DFT results

compound	space group	system	functional	remark	result
AgZnGaS3	P1, triclinic	-	DFT-r2SCAN	-	onset of the high-absorption region (α ≥ 10/μm) 3.282 eV; power reflection coefficient at 589 nm 21.08 %; real part of the complex refractive index at 589 nm 2.690; k at 589 nm 0.136; real part of the complex refractive index at 193 nm 2.582; k at 193 nm 1.657
CuInCrS4	Imma, orthorhombic	neutral Cr_i center, supercell of 28 atoms	DFT-PBEsol	-	maximum host-atom displacement 0.321 Å
SrSnO3	Imma, orthorhombic	K_Sr center, 1 out of 6	MS1	doubtful: it includes the strain energy of another functional's geometry	substitution energy 4.8 eV
AlSiO3	-	film, in (10-10) orientation,, ca. 8 Å thick, in the ordered crystal's own setting	DFT-r2SCAN	-	calculated Eg 4.4 eV
CaIr4Zn8	I4/mmm, tetragonal	-	DFT (LDA)	-	mean density of states in a window of roughly ±0.4 eV centred on EF 0.386 states/eV per atom
Fe7Pt	Im-3m, cubic	neutral V_Fe center (next to 8 Fe), supercell of 32 atoms	DFT-r2SCAN	-	mean radial shift ⟨Δr⟩ of the defect's first neighbours (negative if inward) -0.087 Å; maximum host-atom displacement 0.088 Å
HfSi2	-	(0001) film, about 11 Å thick	DFT-PBEsol	-	a-axis length 4.907 Å; b-axis length 8.499 Å; mean distance to the closest neighbouring atom 2.605 Å; thickness between the outermost atoms 9.079 Å
Mo4S2Se5Te	Pm	V substituting for Mo (next to 2 S, 3 Se and 1 Te), 1 in 16	rev-vdW-DF2	doubtful: it includes the strain energy of another functional's geometry	substitution energy -0.2 eV